DFT results

Compound  Case  Method  Remark  Result
indium zinc oxide (amorphous, 1 In per 3 Zn)  nearest metal to an H on metal at an O vacancy holding one H (charge +1)  LAK on r2SCAN geometries  such values missed their lab check; a learned potential made the glass; some sites aren't minima in HSE06; some sites include a lasting rearrangement of the glass  absolute ⁶⁷Zn C_Q (mean of 20 sites where that metal is Zn) 17.9 MHz; minimum absolute nuclear quadrupole coupling constant C_Q of zinc-67 among 20 sites where that atom is zinc 9.5 MHz; maximum magnitude of the ⁶⁷Zn quadrupolar coupling constant C_Q over 20 sites where that atom is Zn 39.3 MHz; variability (1 SD) in the magnitude of the ⁶⁷Zn QCC (C_Q) across 20 Zn-occupied sites 6.6 MHz
amorphous InGaZnO4 (cooled at 3 K/ps)  metal with a share of the trapped electrons at an O vacancy holding one H (charge -1; with two electrons trapped on metals)  LAK on r2SCAN geometries  such values missed their lab check; a learned potential made the glass; most sites may ionize in a larger cell; most sites are probably less stable than at charge +1  absolute ⁶⁷Zn C_Q (mean of 9 sites where that metal is Zn) 22.0 MHz; minimum absolute nuclear quadrupole coupling constant C_Q of zinc-67 among 9 sites where that atom is zinc 14.2 MHz; maximum magnitude of the ⁶⁷Zn quadrupolar coupling constant C_Q over 9 sites where that atom is Zn 30.5 MHz; variability (1 SD) in the magnitude of the ⁶⁷Zn QCC (C_Q) across 9 Zn-occupied sites 4.9 MHz
a-InGaZnO (In:Ga:Zn = 5:1:3)  metal with a share of the trapped electrons at an O vacancy (charge 0)  LAK on r2SCAN geometries  such values missed their lab check; a learned potential made the glass; some sites may ionize in a larger cell; some sites aren't minima in HSE06  absolute ⁶⁷Zn C_Q (mean of 8 sites where that metal is Zn) 19.6 MHz; minimum absolute nuclear quadrupole coupling constant C_Q of zinc-67 among 8 sites where that atom is zinc 10.4 MHz; maximum magnitude of the ⁶⁷Zn quadrupolar coupling constant C_Q over 8 sites where that atom is Zn 31.4 MHz; variability (1 SD) in the magnitude of the ⁶⁷Zn QCC (C_Q) across 8 Zn-occupied sites 9.2 MHz
a-InGaZnO (In:Ga:Zn = 2:1:1)  metal with a share of the trapped electrons at an O vacancy holding one H (charge -1; with two electrons trapped on metals)  HSE06 on r2SCAN geometries  such values missed their lab check; a learned potential made the glass; most sites may ionize in a larger cell; some sites aren't minima in HSE06; some sites include a lasting rearrangement of the glass; most sites are probably less stable than at charge +1  absolute ⁶⁷Zn C_Q (mean of 5 sites where that metal is Zn) 27.6 MHz; minimum absolute nuclear quadrupole coupling constant C_Q of zinc-67 among 5 sites where that atom is zinc 17.8 MHz; maximum magnitude of the ⁶⁷Zn quadrupolar coupling constant C_Q over 5 sites where that atom is Zn 43.3 MHz; variability (1 SD) in the magnitude of the ⁶⁷Zn QCC (C_Q) across 5 Zn-occupied sites 9.6 MHz; magnitude of the ⁷¹Ga quadrupole coupling constant C_Q, averaged over 21 sites where the metal is Ga 22.0 MHz; minimum absolute ⁷¹Ga quadrupolar coupling constant C_Q among 21 sites where that atom is Ga 8.8 MHz
a-InGaZnO (In:Ga:Zn = 1:1:4)  metal atom (of those within 4 Å) whose 1s level changes most at an O vacancy (charge +2)  LAK on r2SCAN geometries  such values missed their lab check; a learned potential made the glass; some sites include a lasting rearrangement of the glass  absolute ⁶⁷Zn C_Q (mean of 17 sites where that metal is Zn) 47.0 MHz; minimum absolute nuclear quadrupole coupling constant C_Q of zinc-67 among 17 sites where that atom is zinc 19.5 MHz; maximum magnitude of the ⁶⁷Zn quadrupolar coupling constant C_Q over 17 sites where that atom is Zn 56.3 MHz; variability (1 SD) in the magnitude of the ⁶⁷Zn QCC (C_Q) across 17 Zn-occupied sites 10.6 MHz; mean absolute value of C_Q(Zn-67) over the 13 sites bonded to 3 O 51.4 MHz
gallium zinc oxide (amorphous, 5 Ga per 1 Zn)  nearest metal to an H on metal at interstitial H (charge -1)  DFT (r2SCAN)  such values missed their lab check; a learned potential made the glass; some sites include a lasting rearrangement of the glass; most sites probably have a lower form  absolute ⁶⁷Zn C_Q (mean of 6 sites where that metal is Zn) 17.8 MHz; minimum absolute nuclear quadrupole coupling constant C_Q of zinc-67 among 6 sites where that atom is zinc 9.2 MHz; maximum magnitude of the ⁶⁷Zn quadrupolar coupling constant C_Q over 6 sites where that atom is Zn 25.7 MHz; variability (1 SD) in the magnitude of the ⁶⁷Zn QCC (C_Q) across 6 Zn-occupied sites 5.6 MHz; magnitude of the ⁷¹Ga quadrupole coupling constant C_Q, averaged over 26 sites where the metal is Ga 22.3 MHz; minimum absolute ⁷¹Ga quadrupolar coupling constant C_Q among 26 sites where that atom is Ga 5.2 MHz